LiHo3Ge2O8F2 (C2/c), Li vacancy (V_{Li})
functional: r2SCAN with HSE06 band edges
remark: further charges may be stable; 4f levels left out
acceptor ionization energy (0/-1): 1.60 eV
E_c − ε(0/-1): 4.58 eV

chalcopyrite MgSnAs2 (I-42d), Sm on Mg's site
functional: r2SCAN+rVV10 with HSE06 band edges
remark: 4f levels left out
ε(+1/0) − E_v: 1.28 eV
donor ionization energy (+1/0): 0.01 eV

monoclinic zirconium dioxide (P21/c), N on the O site adjacent to Nb on the Zr site (N_{O}–Nb_{Zr})
functional: PBE0
remark: N_O–Nb_Zr(+5) may not be converged
ε(+5/+3) − E_v: 1.73 eV

scheelite-type barium tungstate (I41/a), H in an interstitial position (H_{i})
functional: r2SCAN with HSE06 band edges
ε(+1/-1) − E_v: 4.11 eV
E_c − ε(+1/-1): 2.20 eV

ordered AlSb0.5As0.5 (P-4m2), Mn on the Al site (Mn_{Al})
functional: r2SCAN+rVV10 with HSE06 band edges
acceptor ionization energy (0/-1): 0.61 eV
E_c − ε(0/-1): 0.72 eV

Ga2AlSb3 (I-4m2), Si on Ga's site
functional: r2SCAN+rVV10 with HSE06 band edges
ε(+1/0) − E_v: 1.09 eV
donor ionization energy (+1/0): 0.09 eV

Ca2SiB2O7 (P-421m), Al on the Si site (Al_{Si})
functional: r2SCAN with HSE06 band edges
remark: further charges may be stable
acceptor ionization energy (0/-1): 1.31 eV
E_c − ε(0/-1): 6.41 eV

rutile SnO2 (P42/mnm), vacancy of O next to interstitial H
functional: PBE0
remark: the atom fills the vacancy
ε(+3/+1) − E_v: 2.23 eV